First-principles data

crystal & system & theory & remark & thermochemical reaction threshold ΔE(0 K) [eV] \\
\hline
gas-phase negative-ion formation process BaS + e⁻ → S⁻ + Ba & - & CCSD(T)//ωB97X-D3(BJ) & not checked against measurements & 2.20 \\
the gas-phase dissociative ionization e⁻ + TeF2 → TeF⁺ + F + 2 e⁻ & - & ωB97M-V//ωB97X-D3(BJ) & not checked against measurements & 12.80 \\
the gas-phase dissociative electron attachment e⁻ + MnOCl → MnCl⁻ + O & - & ωB97M-V//ωB97X-D3(BJ) & not checked against measurements; spin-contaminated & 2.50 \\
the gas-phase ion-pair formation e⁻ + CClI → CI⁺ + Cl⁻ + e⁻ & - & CCSD(T)//ωB97X-D3(BJ) & not checked against measurements & 8.19 \\
gas-phase dissociative electron attachment e⁻ + GaMe2(hfac) → GaMe(hfac) + CH3⁻ & hfac: hexafluoroacetylacetonato & B2GP-PLYP-D3(BJ)//ωB97X-D3(BJ) & not checked against measurements & 3.05 \\
the gas-phase dissociative ionization e⁻ + SnMe3(CH2tBu) → SnMe2(CH2tBu)⁺ + CH3 + 2 e⁻ & - & PBE0-D3(BJ)//ωB97X-D3(BJ) & not checked against measurements & 8.88 \\
reaction CHClBrI(g) + e⁻ → CHClBr(g) + I⁻(g) & - & r2SCAN-D4//ωB97X-D3(BJ) & not checked against measurements & -1.29 \\
gas-phase dissociative ionization e⁻ + Te(vinyl)Cl → TeCl⁺ + C2H3 + 2 e⁻ & - & CCSD(T)//ωB97X-D3(BJ) & not checked against measurements & 11.45 \\
the gas-phase ion-pair formation e⁻ + GaMe2(NEtMe) → GaMe2⁻ + NEtMe⁺ (rearranged) + e⁻ & - & PBE0-D3(BJ)//ωB97X-D3(BJ) & not checked against measurements & 7.63 \\
gas-phase dissociative ionization e⁻ + BMe(NH3) → B(NH3)⁺ + CH3 + 2 e⁻ & - & CCSD(T)//ωB97X-D3(BJ) & not checked against measurements & 9.47 \\
the gas-phase dissociative electron attachment e⁻ + AlCl3(PH3) → AlCl2(PH3) + Cl⁻ & - & PBE0-D3(BJ)//ωB97X-D3(BJ) & not checked against measurements & 1.54 \\
the gas-phase dissociative ionization e⁻ + ScCl3(CO) → ScCl2(CO)⁺ + Cl + 2 e⁻ & - & PBE0-D3(BJ)//ωB97X-D3(BJ) & not checked against measurements & 11.85 \\
gas-phase DEA reaction NFCl + e⁻ → NF⁻ + Cl & - & ωB97M-V//ωB97X-D3(BJ) & not checked against measurements & 1.80 \\
the gas-phase dissociative electron attachment e⁻ + SiHCl → SiH⁻ + Cl & - & r2SCAN-D4//ωB97X-D3(BJ) & not checked against measurements & 2.94 \\
process e⁻ + In(CF3) → In⁻ + CF3 (DEA, gas phase) & - & ωB97M-V//ωB97X-D3(BJ) & not checked against measurements; an atom's spin-orbit lowering may be too small & 2.27 \\
reaction GeHFCl2(g) + e⁻ → GeHFCl(g) + Cl⁻(g) & - & B2GP-PLYP-D3(BJ)//ωB97X-D3(BJ) & not checked against measurements & 0.51 \\
the gas-phase dissociative ionization e⁻ + MoO2(NH2)2 → MoO2(NH2) + NH2⁺ + 2 e⁻ & - & B2GP-PLYP-D3(BJ)//ωB97X-D3(BJ) & not checked against measurements & 14.94 \\
gas-phase dissociative electron attachment e⁻ + MnCp(NH2) → MnCp⁻ + NH2 & - & r2SCAN-D4//ωB97X-D3(BJ) & not checked against measurements & 2.78 \\
PtF3 + F⁺ + 2e⁻ channel in the electron ionization of gas-phase PtF4 & - & PBE0-D3(BJ)//ωB97X-D3(BJ) & not checked against measurements & 20.49 \\
the gas-phase dissociative electron attachment e⁻ + RhFCl → RhCl⁻ + F & - & ωB97M-V//ωB97X-D3(BJ) & not checked against measurements; spin-contaminated & 2.41 \\
reaction SiFCl2I(g) + e⁻ → SiFCl2(g) + I⁻(g) & - & r2SCAN-D4//ωB97X-D3(BJ) & not checked against measurements & 0.08 \\
gas-phase dissociative ionization e⁻ + Ni(dmamp)2 → Ni(dmamp) + dmamp⁺ (rearranged) + 2 e⁻ & dmamp: 1-dimethylamino-2-methyl-2-propoxo & ωB97M-V//ωB97X-D3(BJ) & not checked against measurements & 9.19 \\
the gas-phase dissociative electron attachment e⁻ + Mo(CO)(N2) → Mo(CO)⁻ + N2 & - & PBE0-D3(BJ)//ωB97X-D3(BJ) & not checked against measurements; a ground state's spin is unsure & 0.15 \\
allyl cation formation by electron impact in the gas phase (e + Ni(C3H5) → C3H5⁺ + Ni + 2e) & - & r2SCAN-D4//ωB97X-D3(BJ) & not checked against measurements; an electronic state is unsure & 10.36 \\